formula & space group & case & functional & remark & result \\
\hline
cubic yttrium sesquioxide & Ia$\bar{3}$ & Ge–Si defect pair (Ge$_{\mathrm{Y}}$–Si$_{\mathrm{Y}}$), 0 charge state, on two yttrium sites, one coordinated by 6 O at 2.25 to 2.33 Å and the other by 6 O at 2.28 Å & r²SCAN & - & Bader atomic charge at a single O site (distance to defect centre: 1.6 Å) -1.59 e; Bader atomic charge at a single O site (distance to defect centre: 1.7 Å) -1.39 e; Bader atomic charge at a single O site (distance to defect centre: 2.4 Å) -1.59 e; Bader atomic charge at a single O site (distance to defect centre: 2.6 Å) -1.60 e; Bader atomic charge at a single Y site (distance to defect centre: 2.8 Å) 2.20 e; Bader atomic charge at a single O site (distance to defect centre: 3.0 Å) -1.43 e \\
argutite (germanium(IV) oxide) & - & Ga–Si defect pair (Ga$_{\mathrm{Ge}}$–Si$_{\mathrm{Ge}}$), defect charge of -1 & r²SCAN & - & q$_{Bader}$(O) averaged over 2 atoms 1.2 Å from the defect center -1.43 e; q$_{Bader}$(O) averaged over 2 atoms 2.3 Å from the defect center -1.39 e; q$_{Bader}$(O) averaged over 2 atoms 2.4 Å from the defect center -1.29 e; q$_{Bader}$(O) averaged over 2 atoms 3.0 Å from the defect center -1.41 e; q$_{Bader}$(O) averaged over 2 atoms 3.2 Å from the defect center -1.30 e; q$_{Bader}$(O) averaged over 2 atoms 3.6 Å from the defect center -1.29 e \\
hydroxylated α-Al2O3(0001), with 5.1 terminal OH and 5.1 bridging OH per nm² & - & surface O atom (bonded to H and Al, and to Hf of the adsorbate; level with the adsorbate-free surface's top heavy atom; one of 2 alike) beside intact adsorbed HfCl4, coverage 0.73 per nm² & r²SCAN on r²SCAN+rVV10 geometries & a bond of the surface opens & Bader charge on O in the ground state -1.44 e; net Bader charge of the core-ionized oxygen atom, core-hole charge included -0.88 e; range of initial-state O 1s core-level shifts among like atoms (max − min) 0.05 eV \\
aminated monoclinic HfO2(001), with 3.8 bridging NH2 and 3.8 bridging OH per nm² & - & O atom (in CO2; bonded to C, and to 2 Hf of the surface) of reacted CO2 (turned into CH2NO2 (with NH2 from the slab, on Hf)), coverage 0.95 per nm² & r²SCAN on r²SCAN+rVV10 geometries & the surface is metastable, as it has a lower form; other products may be lower & Bader charge on O in the ground state -1.30 e; net Bader charge of the core-ionized oxygen atom, core-hole charge included -0.76 e; screening electrons gained by the adsorbate with the core hole (Bader count, which overstates charge transfer) 0.42 \\
β-gallium sesquioxide & C2/m & Be–C defect pair (Be$_{\mathrm{Ga}}$–C$_{\mathrm{O}}$), charge +1, on the O site with 3 Ga at 1.84 to 1.94 Å and the Ga site with 4 O at 1.84 to 1.87 Å, atom: O with 1 C at 1.28 Å and 1 Ga at 1.97 Å, 1.3 Å from the defect & r²SCAN & - & ground-state Bader charge of O -1.22 e; defect-induced change in the Bader charge on oxygen 0.08 e \\
TaB2 & P6/mmm & O trapped at a vacancy of B, O next to 1 B & r²SCAN & the real crystal is probably full of vacancies, unlike this ideal one & Bader charge on O -1.50 e; volume of the O atom's Bader basin 8.8 Å3 \\
TaN(001)/monoclinic HfO$_{2}$(001)/TaN(001) & - & O atom (bonded to 2 Hf at 1.90 to 1.95 Å with an angle of 140°; 2.5 Å from the defect's centre; 2.7 Å into the monoclinic HfO2(001) from the electrode's outer plane) at an O vacancy (1.9 Å into the monoclinic HfO2(001) from the electrode's outer plane) in a stack & r²SCAN & one small model of the interface; the stack has a lower, rebuilt form; atoms move off their sites & Bader charge on O in the ground state -1.26 e; electron gain on the core-hole atom in bands within about 1 eV of the Fermi level 0.00 \\
hydroxylated (001) surface of monoclinic ZrO$_{2}$ with 7.5 bridging OH groups per nm² & - & O atom (in C4H13HfN2O; bonded to H and Hf, and to Zr of the surface) of the adsorbed product of the step O-Hf(NMe2)3* + H2O → O-Hf(NMe2)2(OH)* + HNMe2 (earlier: Hf(NMe2)4 binds at O-H and loses NMe2 as HNMe2), θ = 0.93 nm⁻² & r²SCAN on r²SCAN+rVV10 geometries & the product may have lower forms & Bader charge on O in the ground state -1.31 e; net Bader charge of the core-ionized oxygen atom, core-hole charge included -0.98 e; screening electrons gained by the adsorbate with the core hole (Bader count, which overstates charge transfer) 0.19 \\